According to DFT (r2SCAN), TaWMo2Ge4Si4 (Imm2) has a Ta–neighbour distance averaged over the 10 closest atoms of 2.686 Å.